BP (boron phosphide) [F4̄3m, no. 216], Ga substituting for B at the (111) coherent twin boundary, rotation twin boundary, defect charge 0, with respect to the same defect in the bulk; r2SCAN (VASP) (remark: not checked against measurements); site energy E_site in hexagonal (ABA) stacking at a distance of 1.0 Å from the central plane of the fault in the anion-face direction -0.123 eV; E_seg (cubic stacking, 1.6 Å from the fault midplane toward the cation face) -0.073 eV; relative energy of the site in a cubic-stacked layer 3.6 Å from the fault centre towards the anion-terminated face 0.020 eV; E_seg (cubic stacking, 4.3 Å from the fault midplane toward the cation face) 0.006 eV; E_seg (cubic stacking, 6.9 Å from the fault midplane toward the cation face) 0.001 eV